DFT results

With r2SCAN, we obtain for Fe on In's site in amorphous In2O3 (mean over sites, Fermi level at the valence band's top, against bcc Fe and tetragonal In) (remark: the same calculation in HSE06 failed its lab check; a learned potential made the glass; only 2 of 6 sites gave a value) an E_form for charge state -1 of 2.97 eV.
Calculations on amorphous Mo60Si40 with r2SCAN (remark: a learned potential made the glass) yield a harmonic specific heat at 100 K of 0.173 kJ/(kg K), a harmonic specific heat at 150 K of 0.242 kJ/(kg K), a harmonic specific heat at 200 K of 0.283 kJ/(kg K), a harmonic specific heat at 250 K of 0.307 kJ/(kg K), a harmonic specific heat at 300 K of 0.322 kJ/(kg K) and a harmonic specific heat at 400 K of 0.338 kJ/(kg K).
With r2SCAN+rVV10, we obtain for amorphous Ta52Ba19Ti17W12 oxide (remark: a learned potential made the glass) a Born effective charge averaged over Ba atoms of 2.93 e, a Born effective charge averaged over O atoms of -2.30 e, a Born effective charge averaged over Ta atoms of 5.84 e, a Born effective charge averaged over Ti atoms of 4.66 e and a Born effective charge averaged over W atoms of 5.56 e.
With r2SCAN+rVV10, we obtain for amorphous Si89B11 at 2.267 g/cm³ (remark: a learned potential made the glass) a P of -1.7 GPa.
With r2SCAN+rVV10, we obtain for amorphous (HfO2)0.47(SiO2)0.31(ZrO2)0.13(MgO)0.09 (remark: a learned potential made the glass) a harmonic specific heat at 100 K of 0.146 kJ/(kg K), a harmonic specific heat at 150 K of 0.223 kJ/(kg K), a harmonic specific heat at 200 K of 0.285 kJ/(kg K), a harmonic specific heat at 250 K of 0.334 kJ/(kg K), a harmonic specific heat at 300 K of 0.371 kJ/(kg K) and a harmonic specific heat at 400 K of 0.422 kJ/(kg K).
With r2SCAN+rVV10, we obtain for amorphous (SiO2)0.817(Al2O3)0.183 (remark: a learned potential made the glass) a ρ of 2.371 g/cm3, a Young's modulus of 73.488 GPa, an average coordination number of the cations of 4.048, a mean bond distance of 1.663 Å and a formation energy per atom of -2.985 eV per atom.
Calculations on amorphous Fe50Cr35B15 (at.%) with r2SCAN (remark: a learned potential made the glass) yield a harmonic specific heat at 100 K of 0.245 kJ/(kg K), a harmonic specific heat at 150 K of 0.344 kJ/(kg K), a harmonic specific heat at 200 K of 0.400 kJ/(kg K), a harmonic specific heat at 250 K of 0.434 kJ/(kg K), a harmonic specific heat at 300 K of 0.456 kJ/(kg K) and a harmonic specific heat at 400 K of 0.482 kJ/(kg K).
With r2SCAN with HSE06's shift, we obtain for amorphous Ge10Sb33Se57 (at.%) (remark: a learned potential made the glass; this method failed a lab check: Tauc gap, between like materials) a calculated Tauc band gap of 1.313 eV.
Calculations on amorphous Si0.59Ta0.28Al0.13O1.408N0.445 with a learned potential yield a ρ of 4.077 g/cm3, a number density of atoms of 70.405 atoms/nm³ and an average coordination number of the cations of 4.309.
Calculations on amorphous Si59C41 (at.%, 2.500 g/cc) with r2SCAN+rVV10 (remark: a learned potential made the glass; this method failed its lab check; its conductivities tend to be low) yield a thermal conductivity at 300 K from Allen-Feldman theory of 1.00 W/(m·K) and an α(300 K) of 0.526 mm²/s.
With r2SCAN+rVV10, we obtain for amorphous (SnO2)0.606(Ga2O3)0.29(ZnO)0.103 (remark: a learned potential made the glass) a minimum thermal conductivity κ_min at 300 K from the Cahill model of 1.0 W/(m·K), a high-T Cahill-Watson-Pohl minimum thermal conductivity of 1.2 W/(m·K), a vL of 5.47 km/s and a shear-wave velocity VS of 2.86 km/s.
Calculations on amorphous (In2O3)0.333(SnO2)0.667 with r2SCAN+rVV10 (remark: a learned potential made the glass) yield a minimum thermal conductivity κ_min at 300 K from the Cahill model of 0.92 W/(m·K), a high-T Cahill-Watson-Pohl minimum thermal conductivity of 1.0 W/(m·K), a vL of 5.07 km/s and a shear-wave velocity VS of 2.52 km/s.